Computed values

Task: estimate the r2SCAN result for cleavage through a sheet of Pt on Rh sites in the (111) plane of Rh in Fm-3m (4.0 Pt per nm² or 1 per 4 primitive cells of the plane, neutral cell, cut between atomic planes 2.19 Å apart) (remark: r2SCAN probably overstates the clean faces' magnetism).
Answer: rigid decohesion energy at an opening of 0.25 Å 0.442 J/m2, rigid decohesion energy at an opening of 0.45 Å 1.079 J/m2, rigid decohesion energy at an opening of 0.65 Å 1.727 J/m2, rigid decohesion energy at an opening of 0.9 Å 2.432 J/m2, rigid decohesion energy at an opening of 1.4 Å 3.396 J/m2 and rigid decohesion energy at an opening of 2.2 Å 4.059 J/m2

Q: What does r2SCAN give for cleavage through a sheet of Cd on Cu sites in the (100) plane of Cu in Fm-3m (3.92 Cd per nm² or 1 per 4 primitive cells of the plane, neutral cell, cut between atomic planes 1.79 Å apart)?
A: The rigid decohesion energy at an opening of 0.25 Å is 0.222 J/m2, the rigid decohesion energy at an opening of 0.45 Å is 0.586 J/m2, the rigid decohesion energy at an opening of 0.56 Å is 0.808 J/m2, the rigid decohesion energy at an opening of 0.65 Å is 0.990 J/m2, the rigid decohesion energy at an opening of 0.9 Å is 1.466 J/m2 and the rigid decohesion energy at an opening of 1.4 Å is 2.178 J/m2.